Calculations on a slab model of the orthorhombic Pca21 Hf₀.₅Zr₀.₅O₂ (110) surface (free-standing, 8 cation layers) (polar axis along c, alternating Hf and Zr planes, 1 H₂O adsorbed per 37 Å² surface cell on each side) with one-shot HSE06 on r2SCAN+rVV10 orbitals and geometries (remark: this method missed its lab check; sensitive to the arrangement of H; the k-mesh can miss a band edge) yield an ionization energy from the bulk VBM averaged over both surfaces of 7.19 eV. With r2SCAN+rVV10, we obtain for a slab model of the orthorhombic Pca21 ZrO₂ (001) surface (free-standing, 6 cation layers) (polar axis c, with 2 × (O added as a peroxide) on each face per 27 Å² cell, faces named by its polarization as cut) (remark: not checked against measurements; the film left that phase as it relaxed, and what it became depends on the search; the k-mesh can miss a band edge) an ionization energy at the positive polar face of 7.66 eV, an E_vac − E_VBM at the negative polar surface of 7.66 eV, a P+ surface electron affinity of 4.38 eV, an electron affinity (negative polarization face) of 4.39 eV and a calculated band gap (counting any surface states) of 3.28 eV. Calculations on a free-standing HfO₂ slab (parent phase: tetragonal P42/nmc, orientation: (001), cation layers: 6) (indexing cell 3.6 Å × 3.6 Å × 5.2 Å, NH₃ uptake of 1 per 25 Å² per side) with r2SCAN+rVV10 (remark: not checked against measurements; the film left that phase as it relaxed, and what it became depends on the search; sensitive to the arrangement of H; the k-mesh can miss a band edge) yield an ionisation energy (mean of both faces) of 5.97 eV, a depth of the conduction band minimum below the vacuum level, averaged over both faces of 1.77 eV and a calculated band gap (counting any surface states) of 4.20 eV.